DFT results

Task: estimate the LAK on r2SCAN geometries result for an O atom (bonded to 1 Ga and 3 Zn; 3.92 Å from the defect) at an O vacancy holding two H (charge 0; as two H on metals; the missing O was bonded to 2 Ga and 1 Zn; nearest metals Zn at 1.7 Å, Ga at 2.3 Å, Ga at 2.3 Å, Zn at 3.4 Å and Ga at 3.4 Å) in amorphous oxide of Ga and Zn in the atomic ratio 1:2 (remark: such values missed their lab check; a learned potential made the glass).
Answer: oxygen-17 quadrupolar coupling C_Q -2.20 MHz